{"compound": "ordered Hf₀.₅Ti₀.₅Nb₄", "space_group": "Cmmm", "system": "(010) plane strained biaxially by +1.5%", "method": "HSE03", "calculated bandgap [eV]": 0.00}
{"compound": "HgAg₂GeS₂Te₂", "space_group": "C2", "system": "-4.5% strain applied along the [010] axis", "method": "mTASK", "calculated bandgap [eV]": 0.70}
{"compound": "OCl₂", "space_group": "I4₁/amd", "method": "evGW0@r2SCAN", "calculated bandgap [eV]": 4.38}
{"compound": "AgAu₂Mo", "space_group": "P4/mmm", "method": "r²SCAN", "calculated bandgap [eV]": 0.00}
{"compound": "ZnNiIrTa", "space_group": "I4̄m2", "method": "DFT-LDA", "calculated bandgap [eV]": 0.00}
{"compound": "Al₃PtTi₂", "space_group": "Cmmm", "method": "HSE", "calculated bandgap [eV]": 0.00}
{"compound": "Mg₂GeO₄", "space_group": "Imma", "system": "ε = +2% along [001], all other strain components zero", "method": "DFT-LDA", "calculated bandgap [eV]": 3.02, "experiment": "Mg2GeO4 (spinel, Fd-3m): optical gap 5.1 eV (film, spectroscopic ellipsometry)"}
{"compound": "Zn₅Cd₂O₇", "space_group": "R3m", "method": "SCAN+rVV10", "remark": "doubtful: the gap is so narrow that the bands may be crossed or inverted", "calculated bandgap [eV]": 0.03}
{"compound": "A15 AuTa₃", "space_group": "Pm3̄n", "system": "+1% biaxial strain parallel to (001), zero out-of-plane strain", "method": "r²SCAN", "calculated bandgap [eV]": 0.00, "experiment": "unstrained AuTa3 (A15, Pm-3n): band gap 0 eV (a metal, no gap)"}
{"compound": "BiAsSe", "space_group": "C2/m", "system": "at 0.5 GPa", "method": "rVV10", "calculated bandgap [eV]": 0.00}
{"compound": "Y₁₀PN", "space_group": "P2/m", "system": "(001) plane strained biaxially by +2%", "method": "HSE", "calculated bandgap [eV]": 0.00}
{"compound": "VSrNO₂", "space_group": "Ima2", "system": "in the SrTaNO₂ lattice", "method": "sX-LDA", "calculated bandgap [eV]": 0.00}
{"compound": "HgCdSeTe", "space_group": "P3m1", "method": "DFT-LDA", "calculated bandgap [eV]": 0.00}
{"compound": "Ba₂SbBr", "space_group": "R3̄m", "method": "PBE0", "calculated bandgap [eV]": 2.19}
{"compound": "InPtNb", "space_group": "F4̄3m", "method": "PBE0", "calculated bandgap [eV]": 1.65}
{"compound": "Sn₈SSe₆Te", "space_group": "Cmmm", "method": "GGA-PBEsol", "calculated bandgap [eV]": 0.00}